First-principles data

crystal & symmetry & case & functional & remark & result & lab value \\
\hline
HfZr2Ni4Ge4 & Immm & +0.5% uniaxial strain along [100] & GGA-PBEsol & - & mean density of states in a window of roughly ±0.4 eV centred on E_F 0.435 states/eV per atom; E(ε) − E(0) 0.262 meV atom⁻¹; uniaxial stress (tension positive) 1.128 GPa & - \\
BiVO4 & No. 63 & - & GGA-PBEsol & - & optical absorption threshold at 10 per micron 2.651 eV; R(589 nm) 20.98 %; refractive index n (λ = 589 nm) 2.690; extinction coefficient at 589 nm 0.006; refractive index n (λ = 193 nm) 1.966 & BiVO4 (phase not stated): refractive index 2.45 (single crystal, at 670 nm, mean refractive index) \\
Nb3MoRu2 & No. 123 & - & BEEF-vdW & doubtful & mean density of states in a window of roughly ±0.2 eV centred on E_F 0.822 states/eV per atom & - \\
α-NbO2 & No. 88 & +1% biaxial strain in the (001) plane, other dimensions held & HSE & - & calculated band-gap energy 1.44 eV & unstrained NbO2 (I41/a): band gap 0.88 eV \\
HfMn2Ni9 & No. 123 & - & r²SCAN & - & mean density of states in a window of roughly ±0.4 eV centred on E_F 0.592 states/eV per atom; DOS spin polarization near E_F -26.06 %; largest on-site spin moment 3.703 μB & - \\
GdGa2 & P6/mmm & - & r²SCAN & - & mean density of states in a window of roughly ±0.2 eV centred on E_F 0.354 states/eV per atom; ⟨v_F⟩ 6.486 10⁵ m/s; DOS spin polarization near E_F -6.71 %; largest on-site spin moment 6.873 μB & - \\
Fe3Pd4 & No. 146 & - & EAM (force field) & - & K_0 184 GPa & - \\
Ni5Mn2Sb & No. 139 & - & LAK & - & mean density of states in a window of roughly ±0.2 eV centred on E_F 0.535 states/eV per atom; largest on-site spin moment 3.755 μB & - \\